PbSe5Sn4 (1 0 0) in I4/mmm, 4.2 Å film; PET-OMAD-S (machine-learned potential); surface energy γ 0.24 J/m2
ordered Na0.75Li0.25F in Pm-3m; DFT-PBEsol (remark: doubtful: it includes the strain energy of another functional's geometry); E_mix (ref. LiF and NaF, both Fm-3m) 53.69 meV per atom
ordered Cd0.5Zn0.5Se (11-20) in R3m, 4.1 Å film; DFT-PBEsol; electron affinity χ 3.68 eV
ordered SnAs0.25P0.75 in Pm-3m; DFT-PBEsol; calculated density 6.186 g/cc; average nearest-neighbor distance 2.784 angstrom; unit-cell parameter a 5.567 angstrom; average bond length from P to its 6 closest atoms 2.784 angstrom; average bond length from As to its 6 closest atoms 2.784 angstrom
CCr2NNb2 (1 1 0) in P4mm, 4.3 Å film; DFT-PBE (remark: doubtful); DOS near E_F (about ±0.2 eV) 0.571 states/eV per atom
cubic Laves phase Co2Ti, manganese-for-titanium substitution, 1 in 8; TPSS (remark: doubtful: the average over energy may be far from the value at the Fermi level itself, and can even change the other way); DOS near E_F (about ±0.4 eV) 1.327 states/eV per atom
ScGaN2 in P3m1, (11-20) surface, 10.1 Å film; DFT-r2SCAN; calculated smallest direct gap 2.272 eV
AlGaNP (11-20) in P3m1, 3.5 Å film; DFT-PBEsol; electron affinity χ 3.22 eV